{"compound": "a free-standing (0001) film of 4 cation layers cut from hexagonal (P-3m1) La2O3", "system": "indexed on a 3.9 × 3.9 × 6.1 Å cell, 2×2 cell, with 1 NH3 taken up on each face per 53 Å² cell", "method": "r2SCAN+rVV10", "remark": "not checked against measurements", "mean cation–NH3 bond distance for 1-fold coordinated NH3 at the surface [angstrom]": 2.71, "avg. NH3 Bader charge (at the surface, bound to 1 cation) [e]": 0.04, "avg. bond length of surface O (CN = 3) [angstrom]": 2.35, "mean net Bader charge of surface O coordinated to 3 metal atoms [e]": -1.38}